Simulation summary

- CH$_3$OH adsorbed on F-precovered Rh(111) with 9.9 F atoms per nm², surface cell area 1.01 nm²: rev-vdW-DF2 total net Bader charge summed over the adsorbate atoms 0.25 e, ΔWF on adsorption -0.80 eV, highest unscaled harmonic adsorbate frequency ω$_{max}$ 3097 cm^-1
- (CH3)2NNH2 adsorbed on Ru(0001) with a precoverage of 9.8 CO nm⁻², simulation cell of 1.02 nm² in the surface plane: rev-vdW-DF2 (remark: the layer rearranges into a higher form than its reference, and a lower one may exist) total net Bader charge summed over the adsorbate atoms 0.40 e, ΔWF on adsorption -0.83 eV, highest unscaled harmonic adsorbate frequency ω$_{max}$ 3268 cm^-1
- cyclo[CCHCHCHCH] adsorbed on Ir(100): rev-vdW-DF2 total net Bader charge summed over the adsorbate atoms -0.22 e, ΔΦ upon adsorption (1 adsorbate per 1.19 nm²) -0.81 eV, highest unscaled harmonic adsorbate frequency ω$_{max}$ 3114 cm^-1
- O$_2$ on amorphous Ta$_2$O$_5$ with 4.7 OH/nm², 0.79 intact molecules per nm²: r²SCAN+rVV10 (remark: one small patch, and a learned potential made the glass; the surface is metastable, as it has a lower form) q$_{ads}$ (Bader, net) -0.01 e, vacuum level shift upon adsorption 0.01 eV, adsorbate magnetic moment, Hirshfeld spin analysis, magnitude 1.98 μB
- CpH adsorbed on Ni-terminated δ-Ni2Si(100) (axes b < a < c) precovered with 15.3 Si per nm², surface cell area 1.05 nm²: rev-vdW-DF2 total net Bader charge summed over the adsorbate atoms -1.01 e, ΔWF on adsorption -0.48 eV, highest unscaled harmonic adsorbate frequency ω$_{max}$ 3119 cm^-1
- Ru(EtCp)2 adsorbed on a free monolayer of WS2, 0.72 intact molecules per nm²: r²SCAN+rVV10 q$_{ads}$ (Bader, net) -0.01 e, vacuum level shift upon adsorption -0.14 eV
- SiMe4 adsorbed on fluorinated bixbyite Y2O3(111), with 3.1 bridging F per nm², 0.52 intact molecules per nm²: r²SCAN+rVV10 q$_{ads}$ (Bader, net) 0.00 e, vacuum level shift upon adsorption -0.24 eV
- Hf(NMe2)4 adsorbed on diamond(111), with one H on each top C atom, 1.14 intact molecules per nm²: r²SCAN+rVV10 q$_{ads}$ (Bader, net) -0.03 e, vacuum level shift upon adsorption -0.08 eV
- AsH$_3$ adsorbed on hydroxylated monoclinic HfO$_2$(-111), with 2.3 terminal OH, 2.3 bridging OH and 2.3 H$_2$O per nm², 0.76 intact molecules per nm²: r²SCAN+rVV10 q$_{ads}$ (Bader, net) 0.07 e, vacuum level shift upon adsorption -0.25 eV
- Mo(CH3C(CH2)(CH3)N)((CH3)3CN) adsorbed on Si-terminated Mo5Si3(110): rev-vdW-DF2 total net Bader charge summed over the adsorbate atoms -2.02 e, ΔΦ upon adsorption (1 adsorbate per 1.68 nm²) -0.91 eV, highest unscaled harmonic adsorbate frequency ω$_{max}$ 3023 cm^-1
- HCO adsorbed on the Al/Cu-terminated (101) surface of θ-CuAl$_2$: rev-vdW-DF2 (remark: the surface itself rearranges) total net Bader charge summed over the adsorbate atoms -2.07 e, ΔΦ upon adsorption (1 adsorbate per 1.41 nm²) -0.15 eV, highest unscaled harmonic adsorbate frequency ω$_{max}$ 2986 cm^-1
- Si2H6 adsorbed on Si-terminated IrSi(011) (axes b < a < c) precovered with 5.1 F per nm², 1.57 nm² cell: rev-vdW-DF2 (remark: an adsorbed state may be short-lived; it may split as it lands) total net Bader charge summed over the adsorbate atoms 0.27 e, ΔWF on adsorption -0.66 eV, highest unscaled harmonic adsorbate frequency ω$_{max}$ 2213 cm^-1
- atomic Al adsorbed on Al/Co-terminated CoAl(110) precovered with 5.5 P per nm², surface cell area 0.91 nm²: rev-vdW-DF2 total net Bader charge summed over the adsorbate atoms 1.40 e, ΔWF on adsorption -0.42 eV, highest unscaled harmonic adsorbate frequency ω$_{max}$ 288 cm^-1
- SiHCl3 adsorbed on Si(111), with one Cl on each top Si atom, coverage 0.87 per nm², intact: r²SCAN+rVV10 q$_{ads}$ (Bader, net) 0.01 e, vacuum level shift upon adsorption -0.23 eV
- SiCl$_4$ adsorbed on silicon-terminated PtSi(011) (lattice axes b < a < c) with a precoverage of 10.1 Pt per nm², surface cell area 1.58 nm²: rev-vdW-DF2 total net Bader charge summed over the adsorbate atoms 0.04 e, ΔWF on adsorption -0.40 eV, highest unscaled harmonic adsorbate frequency ω$_{max}$ 600 cm^-1
- adsorbed SiH$_3$SiH$_2$ on the Si-terminated (111) surface of C54-phase TiSi$_2$ at a C$_6$H$_6$ precoverage of 1.7 nm⁻², surface cell area 1.82 nm²: rev-vdW-DF2 total net Bader charge summed over the adsorbate atoms -0.21 e, ΔWF on adsorption 0.04 eV, highest unscaled harmonic adsorbate frequency ω$_{max}$ 2150 cm^-1
- PF$_3$-precovered Mo(110) (3.6 PF$_3$ per nm²) with adsorbed CH$_3$, surface cell area 1.12 nm²: rev-vdW-DF2 total net Bader charge summed over the adsorbate atoms -0.45 e, ΔWF on adsorption 0.05 eV, highest unscaled harmonic adsorbate frequency ω$_{max}$ 2862 cm^-1
- HCl on the Al/Ni-terminated (110) surface of NiAl at an initial H coverage of 12.8 atoms nm⁻², surface cell area 0.94 nm²: rev-vdW-DF2 total net Bader charge summed over the adsorbate atoms -0.06 e, ΔWF on adsorption 0.37 eV, highest unscaled harmonic adsorbate frequency ω$_{max}$ 2549 cm^-1
- ZnEt2 adsorbed on a free monolayer of MoSe2, coverage 0.66 per nm², intact: r²SCAN+rVV10 q$_{ads}$ (Bader, net) -0.02 e, vacuum level shift upon adsorption -0.04 eV
- C2H6 adsorbed on hydroxylated wurtzite ZnO(0001), with 5.6 bridging OH per nm², coverage 0.92 per nm², intact: r²SCAN+rVV10 (remark: the slab has an unscreened polarization field) q$_{ads}$ (Bader, net) -0.03 e, vacuum level shift upon adsorption 0.01 eV
- CF$_2$ adsorbed on H-terminated 4H-SiC(000-1), with one H on each top C atom, 1.02 intact molecules per nm²: r²SCAN+rVV10 (remark: at best metastable, as a reacted form is lower in r2SCAN+rVV10) q$_{ads}$ (Bader, net) -0.03 e, vacuum level shift upon adsorption 0.07 eV
- MeOH adsorbed on hydroxylated tetragonal SrTiO3(001), SrO-ended, with 3.3 OH that bridge two Sr and 3.3 lattice OH per nm², 0.83 intact molecules per nm²: r²SCAN+rVV10 (remark: the real surface's reconstruction is left out; the surface is metastable, as it has a lower form) q$_{ads}$ (Bader, net) -0.05 e, vacuum level shift upon adsorption -0.09 eV
- COOH on Al/Cu-terminated η2-CuAl(001) (axis setting b < c < a): rev-vdW-DF2 total net Bader charge summed over the adsorbate atoms -0.97 e, ΔΦ upon adsorption (1 adsorbate per 1.23 nm²) -0.29 eV, highest unscaled harmonic adsorbate frequency ω$_{max}$ 3472 cm^-1
- Si$_2$Cl$_6$ on Si-terminated Mo$_3$Si(110) with a preadsorbed N(CH$_3$)$_2$ density of 3.0 × 10¹⁴ cm⁻², surface cell area 1.35 nm²: rev-vdW-DF2 total net Bader charge summed over the adsorbate atoms -0.01 e, ΔWF on adsorption 0.05 eV, highest unscaled harmonic adsorbate frequency ω$_{max}$ 592 cm^-1
- MoO$_2$Cl$_2$/N(CH$_3$)$_2$-covered tetragonal MoSi$_2$(112) (Si-terminated, 4.0 N(CH$_3$)$_2$/nm²), surface cell area 1.24 nm²: rev-vdW-DF2 (remark: the surface itself rearranges; it may split as it lands) total net Bader charge summed over the adsorbate atoms -3.04 e, ΔWF on adsorption 0.55 eV, highest unscaled harmonic adsorbate frequency ω$_{max}$ 631 cm^-1
- CH$_3$N(CH$_2$)CH$_2$CH$_2$N adsorbed on the Al-terminated Ni$_2$Al$_3$(10-11) surface: rev-vdW-DF2 total net Bader charge summed over the adsorbate atoms -2.57 e, ΔΦ upon adsorption (1 adsorbate per 1.21 nm²) -0.77 eV, highest unscaled harmonic adsorbate frequency ω$_{max}$ 3006 cm^-1
- SiH2I adsorbed on Co/Si-terminated CoSi(100) precovered with 1.9 (EtCp) per nm², 1.56 nm² cell: rev-vdW-DF2 total net Bader charge summed over the adsorbate atoms -0.05 e, ΔWF on adsorption 0.09 eV, highest unscaled harmonic adsorbate frequency ω$_{max}$ 2133 cm^-1
- NbBr5 adsorbed on Si-terminated NbSi2(10-12) precovered with 5.2 I per nm², 1.53 nm² cell: rev-vdW-DF2 (remark: an adsorbed state may be short-lived) total net Bader charge summed over the adsorbate atoms -0.38 e, ΔWF on adsorption 0.33 eV, highest unscaled harmonic adsorbate frequency ω$_{max}$ 303 cm^-1
- SiCl4 adsorbed on Ru/Si-terminated CsCl-type RuSi(110) precovered with 16.5 Ru per nm², surface cell area 0.97 nm²: rev-vdW-DF2 (remark: the program warned about an electronic state) total net Bader charge summed over the adsorbate atoms 0.00 e, ΔWF on adsorption -0.99 eV, highest unscaled harmonic adsorbate frequency ω$_{max}$ 599 cm^-1
- CH$_3$C(O)CHCHCHCH/Pt(111): rev-vdW-DF2 total net Bader charge summed over the adsorbate atoms -0.07 e, ΔΦ upon adsorption (1 adsorbate per 1.29 nm²) -0.81 eV, highest unscaled harmonic adsorbate frequency ω$_{max}$ 3048 cm^-1
- W(NtBu)2(NMe2)2 adsorbed on fluorinated rutile SnO2(110), with 4.7 terminal F and 4.7 bridging F per nm², coverage 0.58 per nm², intact: r²SCAN+rVV10 (remark: the gap nearly closes, so it's sensitive to the cell and method) q$_{ads}$ (Bader, net) 1.76 e, vacuum level shift upon adsorption -3.70 eV, adsorbate magnetic moment, Hirshfeld spin analysis, magnitude 1.95 μB
- SiHMe3 adsorbed on fluorinated rutile TiO2(110), with 5.2 terminal F and 5.2 bridging F per nm², 0.87 intact molecules per nm²: r²SCAN+rVV10 (remark: the surface is metastable, as it has a lower form; at best metastable, as a reacted form is lower in r2SCAN+rVV10) q$_{ads}$ (Bader, net) 0.03 e, vacuum level shift upon adsorption 0.08 eV